Simulation summary

As measured, unstrained SiC (α, P63mc) has an electron mass of 0.6 m_e (averaged effective mass). With HSE, we obtain for 8H-silicon carbide [P63mc, #186] (-2.4% (11-20) biaxial strain, out-of-plane dimension fixed) an average electron effective mass of 0.37 m0.